Calculated properties

A neutral Pd vacancy (V_Pd) (next to 11 Au and 1 Pd) in Pd3Au13 [No. 38] (32-atom cell, Pd-rich growth conditions) was studied in PET-MAD-S 1.6 (machine-learned potential), where its energy of formation equals 0.92 eV. A neutral In-on-Zn antisite (In_Zn) in CaZnIn [No. 62] (24-atom supercell, referenced to the pure elements) was studied in HSE06 (remark: doubtful: it includes the strain energy of another functional's geometry), where its energy of formation equals -0.14 eV.